Compound & Space group & Functional & Result \\
\hline
monoclinic NbV2Pd8 & C2/m & DFT-r2SCAN & largest local spin moment inside an integration sphere 1.74 μB \\
NbVFe & Imma & DFT-r2SCAN & single-crystal elastic constant C44 73.3 GPa; single-crystal elastic constant C55 83.8 GPa; single-crystal elastic constant C66 70.6 GPa \\
tetragonal MgPtAg2 & P4/mmm & DFT-r2SCAN & unscreened plasma energy of the conduction electrons 6.03 eV; minimum Drude plasma frequency over polarization directions 5.46 eV; quasi-static Q_LSPR (−ε_1/ε_2) at 633 nm 1.1; solar absorptivity of the opaque material 29 %; VLT (10 nm film) 36 %; width of the energy range where the principal components of Re ε differ in sign 0.00 eV \\
monoclinic CuVO3 & Cm & DFT-r2SCAN & m_e* (DOS) 6.9 m_0; effective density of states at the conduction band edge at 300 K 4.5e+20 per cm³; ΔE to next CB 0.43 eV; effective mass (holes) 2.9 m_0; density-of-states mass m_d* for holes 4.6 m_0; effective valence band density of states (300 K) 2.5e+20 per cm³ \\